Calculated properties

According to r2SCAN molecular dynamics, the recoil ejection of HfCl from the surface of rearranged form of bare monoclinic HfO2(001), then modified (added HCl: 0.9 per nm²) (kick along the outward normal to the group HfCl as a whole with ligands that it shared with its neighbours, which has 5 Hf-O and 1 Cl-Hf bonds to the surface and whose Hf lies 1.97 Å below the highest atom, 1.06 nm² cell at 0 K) (remark: not checked against measurements) has an outward kinetic energy left to the HfClO2 once it has escaped (estimated after a recoil of 19.75 eV) of 1.36 eV and an outward kinetic energy left to the HfClO2 once it has escaped (estimated after a recoil of 29.61 eV) of 12.40 eV.
According to r2SCAN ΔSCF on r2SCAN+rVV10 geometries, an N atom (bonded to 2 C and Hf; one of 2 alike) of intact adsorbed Hf(NMe2)4 on hydroxylated wurtzite ZnO(0001) (5.6 bridging OH/nm²) (coverage 0.92 per nm²) (remark: its lab check passed, but had no case like this; the slab has an unscreened polarization field; the slab's own field lowers the top's lines by roughly 0.2 eV against the substrate's; a bond of the surface opens) has a core-level N 1s binding energy (from the vacuum level of the adsorbate-free surface, calibrated to one measured line) of 400.31 eV.
At the r²SCAN level, the hafnium vacancy in ordered Hf0.5Zr0.5O2 in Pc (net spin 1 μB at charge -1 and 0 μB at charge -2) (remark: such values missed their lab check) shows an emission width at 0 K (electron capture at charge -1) of 0.59 eV.
According to RPBE, W diffusion along the Σ13 (510)[001] symmetric tilt grain boundary in bcc Mo (remark: the same calculation in r2SCAN missed its lab check) has an activation energy including any defect formation (along [001]) of 2.44 eV and an activation energy including any defect formation (along [1-50]) of 3.96 eV.
At the LDA level, polar orthorhombic (Pca21) HfO2 with La on 6.25% of the cation sites and compensating vacancies on 1.56% of the O sites ((111) film at -1% biaxial strain, one quasi-random Hf30La2O63 cell, uniform polarization reversal with the polar and spacer layers swapping roles) (remark: the same calculation in r2SCAN+rVV10 missed its lab check; real films switch at far lower fields) shows an intrinsic coercive field from the path's steepest slope (forward) of 10.2 MV/cm and an intrinsic coercive field from the path's steepest slope (backward) of 9.4 MV/cm.
At the PBEsol level, the band of the bend of CH bonded to two C and Pt (the 2nd highest in wavenumber of 5 such; one mode per cell) at the reacting site after the step Pt(MeCp)Me3 → C9H15Pt* + H* (Pt(MeCp)Me3 dissociates at a C-H bond of the ring's methyl) on Ru(0001) + 1/4 ML O (hcp hollows, 2×2) (1.0 nm² cell) (remark: not checked against measurements; the product may have lower forms) shows an infrared intensity (per cell, field normal to the surface) of 0.0 km/mol.
According to HSE06 ΔSCF on r2SCAN+rVV10 geometries, a C atom (in CH3; bonded to 3 H, and to Ge of the surface) of reacted GaMe3 (split into C2H6ClGa (with Cl from the slab, on Cl) and CH3 (on Ge)) on Si0.5Ge0.5(100)(2×1) surface with one chlorine atom bonded to each end of every dimer (coverage 0.82 per nm²) (remark: its lab check passed, but had no case like this; one random arrangement of the alloy; other products may be lower) has a core-level C 1s binding energy (from the vacuum level of the adsorbate-free surface, calibrated to one measured line) of 289.44 eV.
At the HSE06 (relaxed in HSE06) level, oxygen vacancy (V_O) in amorphous indium tin zinc oxide with In:Sn:Zn = 4:1:1 (mean over sites, Fermi level at the conduction band minimum, against ½O2) (remark: a learned potential made the glass; not checked against measurements) shows a formation energy (charge +2) of 1.90 eV.
At the r²SCAN level, vacancy-mediated tin diffusion in cubic zirconium carbide in Fm-3m (on Zr's site, paired with a vacancy of Zr) shows a Bader charge of Sn (in the lowest state) of 0.71 e, a magnetic moment of Sn (in the lowest state) of 0 μB, a relaxation volume (in the lowest state) of -2.4 Å³ and a shortest Sn-C distance (in the lowest state) of 2.35 Å.
At the TASK level, interstitial C near the interface of Al2O3 on 4H-SiC(0001) (4.4 Å into the 4H-SiC from interface 1, the Si face, (0001), of 4H-SiC against Al2O3, bonded to 1 C + 2 Si at charge +2, bonded to 1 C + 3 Si at charge -2) (remark: one site in one model; shallow levels aren't counted) shows a stable charge with the Fermi level at the VBM of 4H-SiC of 2 e and a stable charge with the Fermi level at the CBM of 4H-SiC of -2 e.
At the r²SCAN level, an O atom (bonded to 1 In and 2 Zn; 3.20 Å from the defect) at an O vacancy holding one H (charge -1; as H on metal; the missing O was bonded to 1 Ga and 3 Zn; nearest metals Ga at 1.8 Å, Zn at 1.9 Å, Zn at 2.5 Å, Zn at 2.9 Å and Zn at 3.3 Å) in amorphous indium gallium zinc oxide with an atomic ratio of In:Ga:Zn = 2:1:3 (remark: such values missed their lab check; a learned potential made the glass; it may ionize in a larger cell; metals trap two of the electrons, and in HSE06 such forms are almost never as stable as charge +1) shows a quadrupole coupling C_Q of ¹⁷O of 5.41 MHz and a field-gradient asymmetry η of 0.52.
According to rev-vdW-DF2, Ni(CO)4 adsorbed on Si-terminated NiSi2(111) precovered with 5.2 I per nm² (1.15 nm² cell) (remark: this method missed its lab check on clean surfaces) has an adsorption energy (negative if bound) of -0.34 eV and a change in adsorption energy from the clean surface (positive if weaker) of 0.03 eV.
At the HSE06 level, nitrogen at the carbon position complexed with the silicon vacancy in 3C-silicon carbide (in its lowest form at each charge) (remark: the spin is unsure; a charge isn't stable at this strain; not checked against measurements) shows a transition level above the valence band top at +2% biaxial strain in the (001) plane in the most favourable orientation (+1/0) of -0.057 eV.
At the B3LYP-D4/C-PCM level, the first activated complex in the rupture of the Zr-O bond of the ZrO2 model cluster Zr(OH)2F-OZr(OH)3 by the combined action of HF and H3O⁺ in aqueous medium (3 further explicit waters, etchant at 1 mol/L, its parts already together, a path on which the metal first binds the new group; at this point: Zr-F forms) shows a Zr-F distance (forming bond) of 2.678 Å.
According to RPBE//r2SCAN+rVV10, the removal of one surface atom as MgF2(g) on MgO(111) fluorinated to 13.1 bridging F per nm², then loaded with 8.7 adsorbed HF per nm² (0.92 nm² cell) (remark: not checked against measurements; a rebuilt layer, which a real surface needn't reach; an upper bound) has a removal energy (at the easiest site found, with any ligands taken from the surface) of 3.84 eV.
According to r²SCAN, an In atom (neighbours O at 2.05, 2.08, 2.09 and 2.13 Å; H at 2.33 Å; nearest metal Ga at 3.08 Å; 2.27 Å from the defect) at an O vacancy holding one H (charge 0; as H on metal; the missing O was bonded to 2 In and 1 Ga; nearest metals Ga at 1.8 Å, In at 2.3 Å, Zn at 2.9 Å, In at 3.0 Å and Ga at 3.1 Å) in low-density amorphous InGaZnO4 (4.75 g/cm³) (remark: a learned potential made the glass; this form is never the stable one in HSE06) has a net s spin on the atom (in its PAW sphere) of 0.003 electrons, a net p spin on the atom (in its PAW sphere) of 0.000 electrons and a net d spin on the atom (in its PAW sphere) of 0.000 electrons.